We ran PBE0 on an oxygen interstitial neighboring a niobium-for-hafnium substitution in monoclinic hafnium oxide (remark: the host may rearrange around Nb_Hf–O_i(-3)) and found that its (3-/2-) charge transition level above the VBM is 5.18 eV. When PdPt2AuO6 (space group Cmmm) is calculated with r2SCAN, the Au-site Vzz is -25.9 ×10²¹ V/m², the Au-site field-gradient asymmetry parameter is 0.75, the magnitude of the Au quadrupole coupling constant is 342 MHz and the highest NQR transition frequency for Au is 186 MHz. We ran r2SCAN+rVV10 on Np(HPO3)2 (space group P-3m1) and found that its NN H–P separation is 1.40 angstrom, its NN P–O separation is 1.52 angstrom and its NN Np–O separation is 2.22 angstrom. When Hf2ZrPtAu2Al3 (space group Amm2) is calculated with r2SCAN, the magnitude of the Au quadrupole coupling constant is 214 MHz and the highest NQR transition frequency for Au is 107 MHz. We ran r2SCAN on BaPt4B (space group P6/mmm) and found that its B-site Vzz is -0.21 ×10²¹ V/m², its magnitude of the B quadrupole coupling constant is 0.209 MHz and its highest NQR transition frequency for B is 0.104 MHz. When the 197Au Mössbauer parameters of RbYAuTe3 (space group Cmcm) is calculated with r2SCAN+rVV10, the quadrupole splitting ΔEQ of Au is -0.99 mm/s, the Au-site Vzz is -8.44 ×10²¹ V/m² and the Au-site field-gradient asymmetry parameter is 0.79. We ran r2SCAN+U on Li2CoFeO4 (space group Imma) and found that its me* along b is 0.86 m0 and its me* along a is 8.2 m0. When ZrTi5 (space group P-62m) is calculated with r2SCAN, the mean Bader effective charge QB of Zr is -0.32 e and the mean Bader effective charge QB of Ti is 0.12 e.